Q: What does PBEsol on HSE06 geometries give for a Ta substitutional on Hf paired with an Al substitutional on Hf in hafnium zirconium oxide (HfZrO4) [Pc, no. 7] (polar orthorhombic phase, Hf and Zr in alternate (001) planes, charge -1, spin 1/2, about C1 symmetry, nucleus: Zr with 7 O at 2.08 to 2.29 Å, 3.39 Å from the atom with the most spin)?
A: The spin-up minus spin-down electron count in the atom's Voronoi cell is 0.024 electrons.